Computed values

crystal & symmetry & method & reflectance at 450 nm [%] & reflectance at 550 nm [%] & reflectance at 633 nm [%] & reflectance at 650 nm [%] \\
\hline
SrZn2Al4 & Cmmm & DFT-r2SCAN & 71 & 70 & 71 & 71 \\
Y8P4Se3 & C2/m, monoclinic & DFT-r2SCAN & 24 & 21 & 22 & 26 \\
In5Pt2Y & Immm, orthorhombic & DFT-r2SCAN & 62 & 64 & 62 & 62 \\
PdRhCaGe2 & I-4m2, tetragonal & DFT-r2SCAN & 37 & 49 & 53 & 55 \\